DFT results

| Compound | Space group | Case | Functional | Remark | Result |
|---|---|---|---|---|---|
| orthorhombic Nb1 Rb2 S6 Ta1 | Imm2 | - | DFT-r2SCAN | - | elastic Debye temperature 165.6 K |
| Ca2In3GaTe8 | Pm | +3.6% biaxial strain in the (010) plane | BLYP | - | theoretical band gap 0.80 eV |
| tetragonal Si1 Ta2 | I4/mcm | under biaxial strain of -2.4% in the (110) plane | DFT-r2SCAN | - | volume 15.5 Å³ per atom |
| Sc2InAlN4 | Cmmm | - | DFT-PBEsol | - | bulk modulus 209 GPa |
| Ba2AlTaO6 | Fm-3m | - | HSEsol | - | theoretical smallest direct gap 5.225 eV |
| Nb₂CuC MAX phase | - | - | DFT-HSE06 | - | theoretical band gap 0.00 eV |
| rhombohedral C1 Cd1 N2 | R-3m | - | PET-OMat-S (machine-learned potential) | - | energy of formation 0.00 eV per atom |
| monoclinic Ag1 Cu1 S6 Sc2 Sn2 | Cm | - | DFT-PBEsol | doubtful | mean electronic relative permittivity 12.38; long-wavelength refractive index (mean over directions) 3.518 |
| Sr3Ti2SnO9 | P-3m1 | -2.4% uniaxial strain along [11-20] | DFT-PBEsol | - | energy relative to the unstrained cell 5.878 meV/atom; uniaxial stress, positive in tension -6.404 GPa |
| rhombohedral Be1 Hg1 S5 Zn3 | R3m | - | DFT-HSE06 | - | theoretical smallest direct gap 2.030 eV; hole mass (harmonic mean over directions) 0.594 m_e |
| TiPtPd2 | Cmcm | on the lattice of TiPtNi2 | LAK | - | density of states within about 0.2 eV of the Fermi level 0.286 states/eV per atom |
| tetragonal Co2 Ru1 Si2 | I4/mmm | under biaxial strain of +2% in the (001) plane | mBEEF | - | theoretical band gap 0.00 eV |
| trigonal Br1 Fe1 Na1 O6 | P312 | - | DFT-HSE06 | doubtful: two programs disagree under PBEsol | lowest optical phonon at the zone centre (negative if imaginary) 142.8 cm⁻¹ |
| rhombohedral Al1 Cl6 Os1 | R-3m | - | DFT-r2SCAN | not the ground state; doubtful: the run may have ended in a false, metastable or unconverged electronic or spin state | highest zone-centre vibration of the computed cell 433.8 cm⁻¹ |
| orthorhombic Hf2 Mn1 N1 | Cmcm | - | mBEEF | - | density of states within about 0.2 eV of the Fermi level 0.415 states/eV per atom; spin polarisation near the Fermi level -19.19 %; largest spin moment on one atom 3.837 μB |
| rhombohedral Ba1 Br2 Sr1 | R-3m | - | DFT-HSE06 | without LO-TO splitting | top optical phonon 119 cm⁻¹ |